First-principles data

With MACE-MPA-0+D3(BJ) (machine-learned potential), we obtain for LiKSeO4 in F-43m a formation energy per atom of -1.5 eV atom⁻¹.
Calculations on Ag3CaSi2 in P6/mmm with PBEsol yield a formation energy per atom of -0.1 eV atom⁻¹.
With HSE06, we obtain for Mg2Ba2Se3S in Pmm2 a formation energy per atom of -1.9 eV atom⁻¹.
With r²SCAN, we obtain for SnAu2Cd in Fm-3m a formation energy per atom of 0.0 eV atom⁻¹.